Computed values

1. monoclinic HfO2(001) on amorphous SiO2, O atom (bonded to 1 H at 0.97 Å and 2 Hf at 2.19 Å; bonded to the added H; 0.7 Å into the monoclinic HfO2 from the interface) at an O vacancy with added 2 H (charge +4; 1.6 Å into the monoclinic HfO2 from the interface) in a stack: r²SCAN ΔSCF on HSE06 geometries (remark: atoms' shifts narrowly missed their lab check; one small model of the interface; the passivant doesn't stay bonded at the defect) O 1s chemical shift relative to the same atom in the absence of the defect 3.63 eV
2. amorphous In-Ga-Zn-O (In:Ga:Zn = 4:2:3), O atom (of a hydroxyl; neighbours Zn at 2.01 Å (which has 4 O), Zn at 2.05 Å (5 O), In at 2.25 Å (4 O); H at 0.978 Å; 0.98 Å from the defect) at interstitial H (charge -1; as a hydroxyl; nearest metals Zn at 2.3 Å, Ga at 2.5 Å, Zn at 2.6 Å, In at 2.8 Å and Zn at 2.9 Å): r²SCAN ΔSCF (remark: a learned potential made the glass; it may ionize in a larger cell; metals trap two of the electrons, and in HSE06 such forms are almost never as stable as charge +1; includes a lasting rearrangement of the glass; without the cell's charged background, about 0.2 eV higher per unit of positive charge) O 1s core-level binding energy shift relative to the O average in the defect-free film 0.90 eV
3. low-density amorphous structure of InGaZnO4 at 4.75 grams per cubic centimetre, O atom (neighbours Ga at 1.92 Å (which has 4 O), In at 2.04 Å (5 O), In at 2.08 Å (4 O); 2.49 Å from the defect) at an O vacancy holding one H (charge -1; as H on metal; the missing O was bonded to 1 In, 1 Ga and 2 Zn; nearest metals Zn at 1.7 Å, Ga at 2.0 Å, Zn at 2.3 Å, In at 2.5 Å and Zn at 3.2 Å): r²SCAN ΔSCF (remark: not checked against measurements; a learned potential made the glass; it may ionize in a larger cell; metals trap two of the electrons, and in HSE06 such forms are almost never as stable as charge +1; without the cell's charged background, about 0.2 eV higher per unit of positive charge) O 1s core-level binding energy shift relative to the O average in the defect-free film -0.26 eV
4. orthorhombic Hf0.5Zr0.5O2 thin film between (111)-oriented TiN electrodes, O atom (bonded to 3 Ti at 1.99 to 2.13 Å and 1 Zr at 2.03 Å; 1.1 Å outside the electrode's outer plane that the polarization points towards) in a stack: PBEsol ΔSCF on r²SCAN geometries (remark: atoms' shifts narrowly missed their lab check; one small model of the interface; the stack's own moments are left out; the shift's zero is unsure by a few tenths of an eV) O 1s binding energy minus its mean in orthorhombic Hf0.5Zr0.5O2 at a distance of 3 to 5.5 Å from the metal -0.43 eV, initial-state part of the O 1s shift (relative to the mean line 3 to 5.5 Å from the metal in the orthorhombic Hf0.5Zr0.5O2) 0.04 eV, final-state (screening) part of the O 1s shift (relative to the mean line 3 to 5.5 Å from the metal in the orthorhombic Hf0.5Zr0.5O2) -0.47 eV